Computed values

rhombohedral Ga5N2As3 in R3m
functional: SOGGA
remark: without LO-TO splitting
ω_max(Γ): 603 cm^-1

orthorhombic Ca2HgSSe2 in Cmc21
functional: M05
theoretical electronic band gap: 3.6 eV